First-principles data

Formula  Symmetry  Theory  Result
ZnSe  -  r²SCAN  nearest-neighbour Zn–Se distance 2.45 Å
Zn2Sn2As3P  C2  r²SCAN+rVV10  nearest-neighbour Zn–P distance 2.36 Å; nearest-neighbour Zn–As distance 2.45 Å; nearest-neighbour Sn–P distance 2.54 Å